Calculated properties

Task: estimate the MVS result for IrCo6Ni [P-6m2, No. 187].
Answer: density of states within about 0.4 eV of the Fermi energy 0.800 states/eV per atom, spin polarisation of the electronic states near the Fermi level -63.18 % and maximum local spin moment 1.918 μ_B

Task: estimate the DFT-HSE06 result for Bi substituting for Si in chalcopyrite MgSiP2 [I-42d] (1 in 10).
Answer: lattice parameter a 5.733 Å, c-axis lattice parameter 10.42 Å, average bond length at the dopant site (4 nearest neighbors) 2.653 Å and relative change in volume per atom 2.901 %

Q: What does DFT-PBEsol give for cadmium incorporated on the zinc sublattice in TiZnGa [P63/mmc, No. 194] (8.33% Cd)?
A: The density of states within about 0.4 eV of the Fermi energy is 0.492 states/eV per atom.

Q: What does DFT-PBEsol give for neutral oxygen in an interstitial position in TaZn7 [Fm-3m, No. 225] (32-atom cell)?
A: The density of states within about 0.4 eV of the Fermi energy is 0.365 states/eV per atom.

Q: What does DFT (LDA) give for nitrogen incorporated on the oxygen sublattice (5-fold site) in Ca6TiO8 [Fm-3m, No. 225] (12.5% N) (remark: doubtful: differences from other cells or methods may come from unequal k-meshes, smearings or other settings)?
A: The maximum local spin moment is 0.274 μ_B.

Q: What does DFT (LDA) give for CaGaBSnO6 [R3, No. 146] (remark: doubtful)?
A: The directionally averaged hole effective mass (harmonic mean) is 1.234 m_e.

Task: estimate the SevenNet-l3i5 (machine-learned potential) result for ZrTi2TaN [P4/mmm] (remark: doubtful: the cell and its end members may not have kept one structure).
Answer: enthalpy of mixing ΔH_mix from the Pm-3m end members Ti3TaN and Zr3TaN -4.257 meV atom⁻¹

Q: What does DFT-HSE06 give for the (11-20) surface of PrAlH6 [R-3m] (9.4 Å film)?
A: The calculated electronic band gap is 2.97 eV.

Task: estimate the DFT-HSE06 result for the (11-20) surface plane of Ba2CuZn [R3m, No. 160] (6.7 Å film).
Answer: calculated electronic band gap 0.00 eV

Task: estimate the rMGGAC result for Cs2LiSb [Cmcm, No. 63] (remark: doubtful).
Answer: directionally averaged hole effective mass (harmonic mean) 2.150 m_e

Task: estimate the DFT-HSE06 result for the (010) surface of Fe2Pt3 [Fdd2] (6.5 Å film).
Answer: WF 4.64 eV

Q: What does DFT-PBEsol give for CoGaSn [Ima2, No. 46] (remark: doubtful: the cell and its end members may not have kept one structure)?
A: The enthalpy of mixing ΔH_mix from the I4/mcm end members CoSn2 and CoGa2 is 48.84 meV atom⁻¹.

Q: What does DFT-r2SCAN give for the (100) surface plane of SrGaN [P4/nmm, No. 129] (7.5 Å film)?
A: The density of states within about 0.2 eV of the Fermi energy is 0.285 states/eV per atom.

Q: What does DFT-PBEsol give for copper incorporated on the palladium sublattice in CsPdCl3 [Ibam, No. 72] (1 in 8)?
A: The lattice parameter a is 10.43 Å, the unit-cell edge length b is 13.56 Å, the c-axis lattice parameter is 8.755 Å, the average bond length at the dopant site (4 nearest neighbors) is 2.243 Å and the relative change in volume per atom is -0.279 %.

Task: estimate the PET-OMAD-S (machine-learned potential) result for a neutral tin vacancy defect (site 2 of 4) in Sn4GeSi9 [Cm, No. 8] (42-atom cell, from the pure elements).
Answer: formation energy E_f -0.41 eV

Task: estimate the DFT-r2SCAN result for Hf4Ti4NiPd3 [Pm, No. 6].
Answer: ΔEf -0.39 eV/atom

Task: estimate the DFT-PBEsol result for the (001) surface plane of Y3Fe4Ga4 [I-43m, No. 217] (3.6 Å film).
Answer: mean NN distance 2.565 Å, separation of the film's two opposite outermost atomic planes 2.824 Å and shortest interatomic distance d_min 2.245 Å

Task: estimate the DFT-r2SCAN result for Ru3Co2Ni2 [R-3m, No. 166].
Answer: ΔEf 0.21 eV/atom

Q: What does WC give for the (110) surface plane of Mn2NiAl3 [P4/mmm, No. 123] (3.9 Å film)?
A: The magnetic moment per atom is 1.15 μB/atom.

Q: What does DFT-HSE06 give for Mn substituting for Ir in Ti3IrO [Cmcm] (1 in 6)?
A: The density of states within about 0.4 eV of the Fermi energy is 0.387 states/eV per atom.

Task: estimate the DFT-r2SCAN result for Zr2TaGe2 [P4/mbm, No. 127].
Answer: lattice parameter a 6.969 Å and c-axis lattice parameter 3.781 Å

Q: What does DFT-r2SCAN give for arsenic incorporated on the phosphorus sublattice in lithium zinc orthophosphate (LiZnPO4) [I-4, No. 82] (1 in 5)?
A: The lattice parameter a is 4.730 Å, the c-axis lattice parameter is 7.493 Å, the average bond length at the dopant site (4 nearest neighbors) is 1.698 Å and the relative change in volume per atom is 1.809 %.

Task: estimate the DFT-PBEsol result for Be substituting for Al in Ga2AlBAs4 [P-42m] (1 in 8).
Answer: calculated largest spacing between adjacent energy levels near the Fermi level 0.529 eV and calculated HOMO-LUMO gap 0.000 eV

Q: What does DFT-r2SCAN give for the (11-20) surface plane of Co2AgAl [P-6m2, No. 187] (4.0 Å film) (remark: doubtful)?
A: The spin polarisation of the electronic states near the Fermi level is -10.05 %.